First-principles data

[CCSD(T)//ωB97X-D3(BJ)] the gas-phase dissociative electron attachment e⁻ + SiMe2(SH) → SiMe2 + SH⁻ (remark: not checked against measurements): thermodynamic threshold (T = 0 K) = 0.56 eV
[B2GP-PLYP-D3(BJ)//ωB97X-D3(BJ)] gas-phase dissociative ionization e⁻ + B(allyl)Cl2 → BCl2 + allyl⁺ + 2 e⁻ (remark: not checked against measurements): thermodynamic threshold (T = 0 K) = 11.74 eV
[ωB97M-V//ωB97X-D3(BJ)] gas-phase ion-pair formation e⁻ + SiCl3(Me-amd) → SiCl2(Me-amd)⁺ + Cl⁻ + e⁻, Me-amd: N,N'-dimethylacetamidinato (remark: not checked against measurements): thermodynamic threshold (T = 0 K) = 5.86 eV
[PBE0-D3(BJ)//ωB97X-D3(BJ)] the gas-phase dissociative ionization e⁻ + Htriaz → CH3CHNNNHCH(CH3)2⁺ + CH3 + 2 e⁻, parent molecule: 1,3-diisopropyltriazene: thermodynamic threshold (T = 0 K) = 9.10 eV
[ωB97M-V//ωB97X-D3(BJ)] the gas-phase dissociative electron attachment e⁻ + ZnMe(CH2SiMe3) → ZnMe⁻ + CH2SiMe3 (remark: not checked against measurements): thermodynamic threshold (T = 0 K) = 2.40 eV
[ωB97M-V//ωB97X-D3(BJ)] gas-phase dissociative ionization e⁻ + BMe(NH2)2 → B(NH2)2 + CH3⁺ + 2 e⁻ (remark: not checked against measurements): thermodynamic threshold (T = 0 K) = 14.29 eV
[CCSD(T)//ωB97X-D3(BJ)] O⁻ + IrF⁺ ion-pair channel of gas-phase IrOF under electron impact (remark: not checked against measurements; some of this molecule's thresholds have a large triples correction; includes a large, rough spin-orbit shift): thermodynamic threshold (T = 0 K) = 14.11 eV
[CCSD(T)//ωB97X-D3(BJ)] ionizing collision of an electron with a free Se(CF3)Cl molecule producing Se(CF3) + Cl⁺ + 2e (remark: not checked against measurements): thermodynamic threshold (T = 0 K) = 15.45 eV
[CCSD(T)//ωB97X-D3(BJ)] gas-phase dissociative electron attachment e⁻ + SiH2Et → SiH2⁻ + C2H5 (remark: not checked against measurements): thermodynamic threshold (T = 0 K) = 1.50 eV
[PBE0-D3(BJ)//ωB97X-D3(BJ)] the gas-phase dissociative electron attachment e⁻ + TeCl(OMe) → Te(OMe)⁻ + Cl (remark: not checked against measurements): thermodynamic threshold (T = 0 K) = 0.93 eV
[PBE0-D3(BJ)//ωB97X-D3(BJ)] gas-phase ion-pair process e⁻ + CO(OH)2 → HOCO⁺ + OH⁻ + e⁻, parent molecule: carbonic acid (remark: not checked against measurements): thermodynamic threshold (T = 0 K) = 11.25 eV
[B2GP-PLYP-D3(BJ)//ωB97X-D3(BJ)] gas-phase dissociative electron attachment e⁻ + GeH2(NMe2) → GeH(NMe2)⁻ + H (remark: not checked against measurements): thermodynamic threshold (T = 0 K) = 1.43 eV